First-principles data

At the ωB97M-V//ωB97X-D3(BJ) level, the gas-phase abstraction Rh(Me-amd)(CO)2 + H → Rh(CH3NC(CH3)NCH2)(CO)2 + H2 (Me-amd: N,N'-dimethylacetamidinate) (remark: this method missed its lab check on activation energies) shows an activation enthalpy at 298 K (from separated reactants, doublet path) of 12.0 kJ/mol.
At the CCSD(T)//ωB97X-D3(BJ) level, the oxidative addition reaction RhCl(CO) + CH₃CH₂I → Rh(C₂H₅)ClI(CO) in the gas phase (remark: the same calculation in ωB97M-V missed its lab check on activation energies; backside and radical paths weren't searched; its basis overbinds saddles with such heavy atoms, so the barrier is probably too low) shows an activation enthalpy at 298 K (from separated reactants, singlet path) of -64.2 kJ/mol.
At the PBE0-D3(BJ) level, the gas-phase reaction WOCl4 + H2O → WOCl3(OH) + HCl (remark: not checked against measurements; the barrier from the reactants' complex may be much higher) shows an activation enthalpy at 298 K (one step, from separated reactants) of 16.5 kJ/mol and an activation entropy at 298 K and 1 bar (one step, from separated reactants) of -144 J/(mol K).
At the CCSD(T)//ωB97X-D3(BJ) level, the gas-phase reaction SiCl(CH3)3 + cyclo[NHSiH2NHSiH2] → Si(CH3)3(NHSiH2NHSiH2Cl) (second reactant: a molecular model of a silazane ring of two Si; surface modeled: silicon nitride) (remark: not checked against measurements; a structure keeps a stray imaginary mode) shows an activation enthalpy at 298 K (from separated reactants, singlet path) of 92.9 kJ/mol.
At the optB88-vdW//PBE0-D3(BJ) level, the gas-phase reaction PtO2 → Pt + O2 (remark: the same calculation in ωB97M-V missed its lab check on main-group barriers) shows an activation enthalpy at 298 K (one step) of 391.3 kJ/mol.
According to ωB97M-V//PBE0-D3(BJ), the gas-phase reaction SiH3(NsBu2) + HF → SiH2F(NsBu2) + H2 (remark: not checked against measurements; the barrier from the reactants' complex may be much higher) has an activation enthalpy at 298 K (one step, from separated reactants) of 105.7 kJ/mol, a Gibbs energy of activation at 298 K and 1 bar (one step, from separated reactants) of 151 kJ/mol, a Gibbs energy of activation at 500 K and 1 bar (one step, from separated reactants) of 182 kJ/mol and a Gibbs energy of activation at 700 K and 1 bar (one step, from separated reactants) of 213 kJ/mol.
At the PBE0-D3(BJ) level, the gas-phase reaction Fe(iPr-amd)2 + NH3 → Fe(NH2)(iPr-amd) + HiPr-amd (iPr-amd: N,N'-diisopropylacetamidinato) (remark: not checked against measurements; the saddle lies below the separated products; the reactants first form a complex; the barrier from the reactants' complex may be much higher) shows an activation enthalpy at 298 K (one step, from separated reactants) of -24.6 kJ/mol and an activation entropy at 298 K and 1 bar (one step, from separated reactants) of -166 J/(mol K).
According to ωB97M-V//PBE0-D3(BJ), the gas-phase reaction GaCl2(O2CH) → GaHCl2 + CO2 (remark: not checked against measurements) has an activation enthalpy at 298 K (one step) of 163.8 kJ/mol, a Gibbs energy of activation at 298 K and 1 bar (one step) of 162 kJ/mol, a Gibbs energy of activation at 500 K and 1 bar (one step) of 161 kJ/mol and a Gibbs energy of activation at 700 K and 1 bar (one step) of 160 kJ/mol.
According to r²SCAN-D4//ωB97X-D3(BJ), the gas-phase reaction MoH2Cp2 + Si(NH2)4 → MoH(NH2)Cp2 + SiH(NH2)3 (second reactant: a molecular model of an amino group; surface modeled: silicon nitride) (remark: not checked against measurements) has an activation enthalpy at 298 K (from separated reactants, singlet path) of 206.9 kJ/mol.
According to CCSD(T)//PBE0-D3(BJ), the gas-phase reaction AsI3 + H2O → AsI2(OH) + HI (remark: not checked against measurements; the barrier from the reactants' complex may be much higher) has an activation enthalpy at 298 K (one step, from separated reactants) of 81.3 kJ/mol.
At the PBE0-D3(BJ) level, the gas-phase reaction ZrCp(NMe2)3 + HF → ZrF(NMe2)3 + CpH (remark: not checked against measurements; the barrier from the reactants' complex may be much higher) shows an activation enthalpy at 298 K (one step, from separated reactants) of 28.1 kJ/mol and an activation entropy at 298 K and 1 bar (one step, from separated reactants) of -141 J/(mol K).
According to r²SCAN-D4//PBE0-D3(BJ), the gas-phase reaction TeH(OtBu) → Te + tBuOH (remark: not checked against measurements; the products need a change of spin) has an activation enthalpy at 298 K (one step) of 146.1 kJ/mol.
At the ωB97M-V//PBE0-D3(BJ) level, the gas-phase reaction SiH2(NEt2)2 + H2O → SiH(NEt2)2(OH) + H2 (remark: not checked against measurements; the barrier from the reactants' complex may be much higher) shows an activation enthalpy at 298 K (one step, from separated reactants) of 115.9 kJ/mol, a Gibbs energy of activation at 298 K and 1 bar (one step, from separated reactants) of 166 kJ/mol, a Gibbs energy of activation at 500 K and 1 bar (one step, from separated reactants) of 200 kJ/mol and a Gibbs energy of activation at 700 K and 1 bar (one step, from separated reactants) of 234 kJ/mol.
According to PW6B95-D3(BJ)//ωB97X-D3(BJ), the gas-phase abstraction reaction of MoCl₅ with CH₃ to give MoCl₄ and CH₃Cl (remark: the same calculation in ωB97M-V missed its lab check on activation energies) has an activation enthalpy at 298 K (from separated reactants, triplet path) of -10.5 kJ/mol.
At the ωB97M(2)//PBE0-D3(BJ) level, the gas-phase reaction SiH2Br2 + H2O → SiH2Br(OH) + HBr (remark: not checked against measurements; the barrier from the reactants' complex may be much higher) shows an activation enthalpy at 298 K (one step, from separated reactants) of 49.7 kJ/mol.
According to r²SCAN-D4//ωB97X-D3(BJ), the reaction of ZrF₄ with HCl to form ZrClF₃ and HF in the gas phase (remark: the same calculation in ωB97M-V missed its lab check on activation energies; the saddle lies below the separated products) has an activation enthalpy at 298 K (from separated reactants, singlet path) of -0.7 kJ/mol.